r2SCAN run on high-temperature Ru₂Ge₃, (001) in-plane biaxial strain of -1.5% (remark: without LO-TO splitting) finished: ω_max(Γ) = 333 cm-1
r2SCAN run on Rh₂Ni₄In₂BC [I4/mmm, No. 139] (remark: without LO-TO splitting) finished: ω_max(Γ) = 747 cm-1